Computed values

According to r²SCAN+rVV10, monoclinic (P21/c) HfO2 with Sr on 3.12% of the cation sites, compensating vacancies on 1.56% of the O sites and uncompensated vacancies on 3.12% of the O sites (stress-free, one quasi-random Hf31SrO61 cell) (remark: not checked against measurements) has an energy relative to the polar Pca21 phase of -23.9 meV per formula unit.
At the DFT-PBEsol level, Ti at the coincidence interface of Ir(111) with Ti(0001) (1 solute per 1.02 nm², 16:13 surface unit cell match, twist angle 13.9°, Ti strain 2.7% and 2.7%) (remark: the same calculation in r2SCAN missed its lab check; an idealized interface, with no sites tried inside the Ti; the interface's composition is only metastable; the conductor would break within itself first) shows a Rice-Wang change in the work of separation per solute atom (negative if embrittling) (solute on the Ir fracture surface) of -0.41 eV.
According to DFT-r2SCAN, a Mn_Ru center in RuSi [Pm-3m, cubic] has a Bader charge of Mn of -0.02 e, a magnetic moment of Mn of 0 μB, a relaxation volume of -4.0 Å³, a shortest Mn-Si distance of 2.45 Å and a shortest Mn-Ru distance of 2.92 Å.
At the RPBE level, Ru-for-Ni substitution at the (101) twin interface in MnP-type NiSi (solute coverage of one atom per 1.01 nm²) (remark: not checked against measurements) shows a segregation energy from a substitutional site in bulk NiSi (negative if bound) (most stable site) of 0.11 eV.
At the LAK on r²SCAN geometries level, an O atom (bonded to 2 Ga and 1 Zn; 3.68 Å from the defect) at interstitial H (charge -1; as a hydroxyl; nearest metals Zn at 2.4 Å, Ga at 2.4 Å, Zn at 2.4 Å, Zn at 2.6 Å and Ga at 3.2 Å) in gallium zinc oxide (amorphous, 1 Ga per 1 Zn) (remark: such values missed their lab check; a learned potential made the glass; metals trap two of the electrons; includes a lasting rearrangement of the glass) shows a quadrupole coupling C_Q of ¹⁷O of 4.55 MHz.
According to PBEsol on HSE06 geometries, Be_Ga-Be_Ga in beta-Ga2O3 (charge -1, spin 1/2, on the Ga site with 4 O at a mean 1.84 Å and the Ga site with 4 O at a mean 1.84 Å, about Cs symmetry, nucleus: Ga with 6 O at 1.92 to 2.12 Å, 2.12 Å from the atom with the most spin) (remark: the isotropic part lacks core polarization) has an isotropic ⁶⁹Ga hyperfine coupling a of -50.6 MHz and an axial ⁶⁹Ga hyperfine coupling b (A∥ = a + 2b) of -1.02 MHz.
According to TASK on r²SCAN geometries, InGaZnO4 (R3m) with Sb on 4% of the In sites (4.9×10²⁰ cm⁻³) (crystal with Ga and Zn in separate layers, periodic array of neutral dopants, at the undoped r2SCAN lattice, no spin-orbit coupling) (remark: not checked against measurements) has a theoretical mean energy of the Sb s level in the gap (above the valence band edge) of 1.81 eV, a theoretical bottom of the Sb s level in the gap (above the valence band edge) of 1.72 eV, a theoretical top of the Sb s level in the gap (above the valence band edge) of 1.83 eV, a filling of the Sb s level in the gap of 100 % and a share on Sb of the Sb s level in the gap of 32 %.
According to HSE06 on r²SCAN+rVV10 geometries, monoclinic (P21/c) Hf0.5Zr0.5O2 with Sc on 3.12% of the cation sites and P on 3.12% of the cation sites (stress-free, one quasi-random Hf15Zr15ScPO64 cell) (remark: not checked against measurements) has a theoretical band gap (counting any defect levels) of 5.38 eV.
At the DFT-r2SCAN level, an O atom (of a hydroxyl; neighbours In at 2.17 Å (which has 5 O), In at 2.25 Å (6 O), In at 2.28 Å (6 O); H at 0.995 Å; 0.99 Å from the defect) at interstitial H (charge -1; as a hydroxyl; nearest metals In at 2.6 Å, In at 2.6 Å, In at 2.7 Å, Zn at 2.9 Å and In at 2.9 Å) in indium zinc oxide (amorphous, 5 In per 1 Zn) (remark: not checked against measurements; a learned potential made the glass; it may ionize in a larger cell; metals trap two of the electrons, and in HSE06 such forms are almost never as stable as charge +1; includes a lasting rearrangement of the glass; without the cell's charged background, about 0.2 eV higher per unit of positive charge; with the core hole its sign may differ) shows an initial-state O 1s binding-energy shift (relative to its element's mean in the defect-free film) of 0.93 eV and an initial-state O 1s binding-energy shift (relative to the same atom without the defect) of 0.94 eV.
At the DD-PBE0 on HSE06 geometries level, a Zn_La center in A-La2O3 (charge -2, spin 1/2, about Cs symmetry, nucleus: La with 7 O at 2.38 to 2.74 Å, 5.51 Å from the atom with the most spin, mean of 2 alike) (remark: this charge is never the stable one; the isotropic part lacks core polarization) shows an isotropic ¹³⁹La hyperfine coupling a of 24.9 MHz and an axial ¹³⁹La hyperfine coupling b (A∥ = a + 2b) of 1.14 MHz.
According to DFT-r2SCAN, an O atom (bonded to 1 In and 2 Ga at 1.84 to 2.18 Å) in indium gallium oxide (amorphous, 2 In per 1 Ga) (no defects, quench #8) (remark: such values missed their lab check; a learned potential made the glass) has a quadrupole coupling C_Q of ¹⁷O of -3.84 MHz and a field-gradient asymmetry η of 0.87.
According to HSE06 on r²SCAN geometries, a Ga atom (bonded to 4 O; 2.88 Å from the defect) at interstitial H (charge +1; as a hydroxyl; nearest metals Ga at 2.4 Å, Ga at 2.6 Å, Ga at 2.9 Å, Ga at 2.9 Å and In at 3.1 Å) in amorphous In-Ga oxide (In:Ga = 1:5) (remark: such values missed their lab check; a learned potential made the glass; includes a lasting rearrangement of the glass) has a quadrupole coupling C_Q of ⁷¹Ga of 22.5 MHz.
According to optB88-vdW//rev-vdW-DF2, SiH3CH3 adsorbed on Si-terminated PtSi(011) (axes b < a < c) precovered with 3.8 CH3 per nm² (1.58 nm² of surface per periodic cell) (remark: the same calculation in rev-vdW-DF2 missed its lab check on clean surfaces) has an adsorption energy (negative if bound) of -0.43 eV and a change in adsorption energy from the clean surface (positive if weaker) of -0.04 eV.
According to r²SCAN+rVV10, the band of the Si-H stretch of SiH bonded to three Si (one mode per cell) beside the reacting site before the step H2O(g) → OH* + H* (at two bonded surface atoms (bare Si and bare Si)) on otherwise H-covered Si(110) (1.3 nm² cell) has a harmonic wavenumber of 2140 cm-1, an anharmonic wavenumber (Morse estimate) of 2059 cm-1 and a harmonic wavenumber with D in place of H of 1539 cm-1.
According to optB88-vdW on rev-vdW-DF2 geometries, an ordered monolayer of the phosphonic acid C4H11O3P (R-PO(OH)2 → RPO3H* + H*, R = butyl, H* on a surface anion) on bare rutile GeO2(110) (remark: not checked against measurements; sensitive to the slab's thickness; a small difference, which magnifies errors; at one density or more, a proton has passed between the heads, so the equation gives their average form) has a reaction energy per added molecule (on going from 2.80 to 3.74 per nm², negative if favourable) of -1.7 eV.
At the rev-vdW-DF2 level, solid C12H24B3N3 (SMILES C1CCN2B(C1)N1CCCCB1N1CCCCB21) (molecular crystal in C2/c with Z = 4 in the primitive cell, ordered approximant of a disordered structure) shows a density of 1.236 g/cm³ and a lattice constant along the unique axis of 17.514 Å.
According to r²SCAN+rVV10 on rescaled r²SCAN geometries, nitrogen trapped by the aluminum vacancy in Ni2Al3 [P-3m1, trigonal] (most stable inequivalent Al site, 4 Al neighbours around N, a single Ni moved off its own site onto an Al site, including the vacancy formation energy, N supplied by NH3 with H2 as by-product, Al removed to elemental Al) (remark: not checked against measurements) has a solution energy (without zero-point energy) of 3.89 eV and a solution energy (with zero-point energy from r2SCAN) of 3.46 eV.
According to rev-vdW-DF2, cleavage of hydrogen from surface-bound CNH2, with CNH and H both staying adsorbed, on NiAl(100) terminated by aluminum (remark: this method missed its lab check) has an activation barrier from the adsorbed reactant of 0.94 eV.
According to HSEsol, La on Hf's site next to interstitial H in HfSiO4 [I41/amd] (in its lowest form at each charge) (remark: not checked against measurements) has a relaxation volume (charge 0) of 18.4 Å³, a slope of the formation energy with tensile biaxial strain in the (001) plane (charge 0) of -415 meV/%, a slope of the formation energy with tensile strain under uniaxial stress along [100] (charge 0, minimum over orientations) of -231 meV/% and a slope of the formation energy with tensile strain under uniaxial stress along [100] (charge 0, maximum over orientations) of -161 meV/%.
At the DD-RSH-CAM level, a K_Bi center in rhombohedral Bi2Te3 [R-3m, rhombohedral] (remark: a further charge may be stable; this method missed its lab check) shows a highest stable charge of 0.00 e and a lowest stable charge of -2 e.
At the r²SCAN+rVV10 level, a surface O atom (bonded to 2 Al, and to V of the adsorbate; accepting an H bond from O; 0.1 Å above the adsorbate-free surface's top heavy atom) beside the adsorbed product of the step O-H* + VO(OiPr)3 → O-VO(OiPr)2* + iPrOH on hydroxylated α-Al2O3(0001), with 15.3 bridging OH per nm² (coverage 0.73 per nm²) (remark: the product may have lower forms) shows a shortest bond length O-Al of 1.87 Å, a longest bond length O-Al of 2.07 Å, a bond length O-V (to the adsorbate) of 1.74 Å and a hydrogen-bond length from H to its acceptor (accepted from O) of 2.25 Å.
At the harmonic transition-state theory on RPBE//rev-vdW-DF2 level, the elementary step *Mo(N(CH3)2)4 → *Mo(N(CH3)2)3 + *N(CH3)2 over the Si-terminated Mo5Si3 (110) facet (remark: the barrier may be far too high, as the top wasn't joined to the reactant; no saddle, as the path falls straight to the products) shows a log10 of the forward rate constant in s⁻¹ (200 °C) of 7.3, a log10 of the forward rate constant in s⁻¹ (300 °C) of 8.1, a log10 of the forward rate constant in s⁻¹ (400 °C) of 8.7, a log10 of the backward rate constant in s⁻¹ (300 °C, per site at unit coverages) of 1.2 and a log10 of the reaction probability per collision from the gas (300 °C) of -14.6.
At the r²SCAN+rVV10//rev-vdW-DF2 level, the reaction Zr(CH3O)(MeCp)2(CH3)(g) + 3 Al(C2H5)3(g) → ZrAl3(s) + 2 cyclo[C(CH2)CHCHCHCH](g) + 9 C2H4(g) + CO(g) + 13/2 H2(g) + CH4(g) (remark: this method missed its lab check, putting depositions too far uphill) shows an electronic reaction energy of 14.82 eV, a reaction free energy with each gas at 1 bar (200 °C) of 3.31 eV, a reaction free energy with each gas at 1 bar (300 °C) of 1.30 eV and a reaction free energy with each gas at 1 bar (400 °C) of -0.69 eV.
At the r²SCAN+rVV10 level, the band of the Mo-Ge stretch of Ge bonded to three Ge and Mo (mixed with the motion of the slab's own bonds; one mode per cell) at the reacting site after the step MoO2Cl* → MoO2* + Cl* (earlier: MoO2Cl2 dissociates at its bond to Cl) on p(2×2) asymmetric-dimer phase of bare Ge(100) (cell covering 1.3 square nanometres) (remark: the product may have lower forms) shows a mean length of the stretching bonds of 2.431 Å, a Cartesian force constant between the bond's two atoms (along the bond) of 11.2 eV/Å² and a share of the named motion in the band of 56 %.
According to DFT-r2SCAN, an O atom (bonded to 3 In and 1 Zn; 2.94 Å from the defect) at an O vacancy (charge +2; the missing O was bonded to 2 In, 1 Ga and 1 Zn; nearest metals In at 2.0 Å, Zn at 2.0 Å, In at 2.4 Å, Ga at 2.6 Å and Ga at 3.6 Å) in amorphous indium gallium zinc oxide with an atomic ratio of In:Ga:Zn = 2:3:1 (remark: not checked against measurements; a learned potential made the glass; without the cell's charged background, about 0.2 eV higher per unit of positive charge; with the core hole its sign may differ) has an initial-state O 1s binding-energy shift (relative to its element's mean in the defect-free film) of 0.47 eV and an initial-state O 1s binding-energy shift (relative to the same atom without the defect) of 0.14 eV.
At the ωB97M-V//ωB97X-D3(BJ) level, the gas-phase proton-transfer reaction Ta(CH3)2Cl3 + HCl → Ta(CH3)Cl4 + CH4 (remark: this method missed its lab check on transition metals' reaction enthalpies) shows a reaction enthalpy at 298 K of -137.4 kJ/mol, a Gibbs energy of reaction at 100 °C and 1 bar of -134.4 kJ/mol, a Gibbs energy of reaction at 200 °C and 1 bar of -133.2 kJ/mol, a Gibbs energy of reaction at 300 °C and 1 bar of -131.7 kJ/mol and a Gibbs energy of reaction at 400 °C and 1 bar of -130.1 kJ/mol.
According to DFT-r2SCAN, vanadium on the Si site next to the C self-interstitial in 4H-SiC [P6_3mc, hexagonal] (4H polytype, charge +2, Cs symmetry, atom: the defect's C, with 2 C and 1 V as neighbours) (remark: further local modes may be missing) has an on-site force constant (stiffest axis, with all other atoms held) of 55.8 eV/Å², an on-site force constant (middle axis, with all other atoms held) of 24.7 eV/Å² and an on-site force constant (softest axis, with all other atoms held) of 7.18 eV/Å².
At the CCSD(T)//ωB97X-D3(BJ) level, the gas-phase dissociation PCl2(NEt2) → PCl2 + NEt2 (remark: not checked against measurements) shows a bond dissociation energy at 0 K of 3.16 eV.
At the r²SCAN with half a core hole level, a random O atom in amorphous indium gallium zinc oxide with an atomic ratio of In:Ga:Zn = 10:1:1 (no defects introduced) (remark: such values missed their lab check; a learned potential made the glass) shows an onset of the O K-edge absorption (where the cross-section reaches 0.25 Mb, with 1 eV broadening, calibrated to ZnO's measured peak, mean over 56 sites) of 531.37 eV, an onset of the O K-edge absorption (where the cross-section reaches 0.25 Mb, with 1 eV broadening, calibrated to ZnO's measured peak, lowest of 56 sites) of 530.70 eV, an onset of the O K-edge absorption (where the cross-section reaches 0.25 Mb, with 1 eV broadening, calibrated to ZnO's measured peak, highest of 56 sites) of 532.25 eV, a scatter (1σ) of the onset of the O K-edge absorption (over 56 sites) of 0.39 eV, an onset of the O K-edge absorption (where the cross-section reaches 0.25 Mb, with 1 eV broadening, calibrated to ZnO's measured peak, mean over the 5 sites where it's bonded to 2 In and 1 Ga) of 531.50 eV and an onset of the O K-edge absorption (where the cross-section reaches 0.25 Mb, with 1 eV broadening, calibrated to ZnO's measured peak, mean over the 3 sites where it's bonded to 2 In and 1 Zn) of 530.93 eV.
At the r²SCAN on r²SCAN+rVV10 geometries level, a freestanding Hf0.5Zr0.5O2 membrane with (101) faces and 6 cation layers, derived from the tetragonal P42/nmc polymorph (indexed on a 3.6 × 3.6 × 5.2 Å cell, Hf and Zr in alternate planes, with 2 H2O taken up on each face, doped with 1 Ti for Hf per 45 Å² cell, dopants in the second cation layer at the face with the higher vacuum level before doping) (remark: not checked against measurements) shows a solution energy (taking up rutile TiO2 and giving off monoclinic HfO2) of 0.006 eV per Ti.
At the DFT-HSE06 level, a Rh_Y center in rhombohedral YOF [R-3m, rhombohedral] (remark: the carriers may be the host's own; a charge may not be stable) shows a lowest stable charge of -4 e.
At the transition-state theory with Eckart tunneling on PBE0-D3(BJ)//ωB97X-D3(BJ) (ωB97X-V for some structures) level, the gas-phase abstraction Ni(dmap)2 + OH → Ni(CH3N(CH2)CH2CH(CH3)O)(dmap) + H2O (dmap: 1-dimethylamino-2-propoxide) (remark: not checked against measurements; overstated, as the saddle lies below the reactants) shows a log10 of the rate constant in cm³ molecule⁻¹ s⁻¹ (100 °C, high-pressure limit) of -9.3, a log10 of the rate constant in cm³ molecule⁻¹ s⁻¹ (200 °C, high-pressure limit) of -9.2, a log10 of the rate constant in cm³ molecule⁻¹ s⁻¹ (300 °C, high-pressure limit) of -9.2 and a log10 of the rate constant in cm³ molecule⁻¹ s⁻¹ (400 °C, high-pressure limit) of -9.3.